Task: estimate the r2SCAN meta-GGA result for ordered Mg₀.₅Zn₀.₅O (P6̄m2) ((101̄0) in-plane biaxial strain of -1.5%).
Answer: E(ε) − E(0) 2.846 meV per atom and avg. in-plane stress (+ = tension) -2.705 GPa

Task: estimate the DFT (PBE) result for Ag₆GaBi (Pmm2) ((001) in-plane biaxial strain of -0.75%) (remark: doubtful).
Answer: E(ε) − E(0) 0.616 meV per atom

Q: What does DFT (PBE) give for In₆PAs₃Sb₂ (P3m1) ((0001) in-plane biaxial strain of -2.4%) (remark: doubtful)?
A: The E(ε) − E(0) is 6.994 meV per atom.

Task: estimate the SevenNet-l3i5 (machine-learned potential) result for ordered CsSn₀.₅Ge₀.₅Br₃ (P4/m) ((100) in-plane biaxial strain of +0.8%).
Answer: E(ε) − E(0) 0.534 meV per atom and avg. in-plane stress (+ = tension) 0.281 GPa

Task: estimate the PET-OMAD-S (machine-learned potential) result for a two-dimensional structure of ScTeCl (uniaxial strain of +1% parallel to the shortest primitive vector).
Answer: E(ε) − E(0) 0.175 meV per atom and 2D uniaxial stress σ (positive in tension) 0.120 N/m

Task: estimate the GFN1-xTB (tight binding) result for Pb3Se2Te (P-3m1) (-1.5% biaxial strain in the (0001) plane).
Answer: E(ε) − E(0) 3.273 meV per atom and avg. in-plane stress (+ = tension) -1.289 GPa

Task: estimate the DFT (PBEsol) result for Ga₂AlAs₂Sb (Imm2) (under uniaxial strain of -0.75% in the [100] direction).
Answer: E(ε) − E(0) 0.468 meV per atom and σ_uniaxial (tensile > 0) -0.755 GPa

Task: estimate the SevenNet-l3i5 (machine-learned potential) result for Ni₂Au₂In₃Sn₃ (P3m1) ((101̄0) in-plane biaxial strain of -0.8%).
Answer: E(ε) − E(0) 0.642 meV per atom and avg. in-plane stress (+ = tension) -0.598 GPa